Calculations on Ti2IrTe6 (C2/m) with r²SCAN+rVV10 yield a DOS at E_F with SOC of 0.27 per eV per atom. Calculations on Ni2Pd3Pt3 (Immm) with r²SCAN yield a DOS at E_F with SOC of 0.85 per eV per atom.